First-principles data

Within DFT-r2SCAN, a Nb-for-Ge substitution (NbGe) in ilmenite-type zinc metagermanate (R-3, No. 148) (25% Nb doping) is found to have a unit-cell edge length a of 5.071 Å, a unit cell dimension c of 13.81 Å, a ⟨d⟩ from the doped site to its 6 NNs of 2.038 Å and a change in average atomic volume of 3.981 %.
The (100) facet of GdAu<sub>2</sub>Si<sub>2</sub> (I4/mmm, No. 139) (slab thickness = 8.5 Å) was studied in DFT-r2SCAN, where its γ<sub>surf</sub> equals 1.22 J m⁻².
Within r2SCAN-L, TiNbCo<sub>6</sub> (Fm-3m, No. 225) is found to have a DOS within ~0.4 eV of E<sub>F</sub> of 1.120 states/eV per atom.
A neutral Si-site vacancy (VSi) (site 8 of 8) in Si<sub>2</sub>CGe (Cm, No. 8) (48-atom host supercell) was studied in GFN1-xTB (tight binding), where its DOS within ~0.4 eV of E<sub>F</sub> equals 0.125 states/eV per atom.